Al$_2$InBNP$_3$ (Cm, monoclinic) by PBEsol → ΔE$_f$ -0.32 eV atom⁻¹
Y$_3$Ag$_2$ (Cmmm, orthorhombic) by PBEsol → V/N 25.4 Å³/atom
thorium nitride fluoride (ThNF) (R$\bar{3}$m, rhombohedral), +2.25% isotropic strain within the (0001) plane by r²SCAN (remark: without LO-TO splitting) → highest optical phonon frequency at Γ 571 cm-1
stannite Cu2ZnGeS4 (I-42m) by SevenNet-l3i5 (machine-learned potential) → ΔE$_f$ -0.46 eV atom⁻¹
BeCd$_3$Se$_4$ (I$\bar{4}$2m, tetragonal), at the lattice parameters of BeZn$_3$Se$_4$ by HSE06 → average nearest-neighbor distance 2.268 Å, mean bond length between the Cd site and its 4 nearest neighbours 2.518 Å
Sc$_2$S$_2$Te (R3m, rhombohedral) by r2SCAN+rVV10 → lowest optical-branch frequency at the BZ center (negative for an imaginary mode) 71.66 cm-1
CuInAl$_3$GaO$_8$ (R3m, rhombohedral), -1.5% isotropic strain within the (0001) plane by PET-MAD-S 1.6 (machine-learned potential) → lowest optical-branch frequency at the BZ center (negative for an imaginary mode) 74.18 cm-1
CuNiO$_2$ (C2/m, monoclinic) by r²SCAN (remark: doubtful) → V/N 9.5 Å³/atom